First-principles data

| Compound | Case | Functional | Remark | Number of free electrons per dopant |
|---|---|---|---|---|
| BN in the cubic F-43m structure with 6.25% of the N atoms replaced by S (5.3×10²¹ cm⁻³) | neutral dopants in a periodic supercell, undoped r2SCAN lattice parameters, without SOC | TASK on r2SCAN geometries | not checked against measurements | 1 |
| MgZnO2:Sb (Pmc2₁, No. 26) with Sb substituting for 3.12% of the Zn (6.6×10²⁰ cm⁻³) | ordered alloy, periodic neutral dopants, undoped r2SCAN lattice, site symmetry m, no SOC | r2SCAN | not checked against measurements; another form is close in energy, and other methods may prefer it; one dopant per cell can't show mixed charge states | 1 |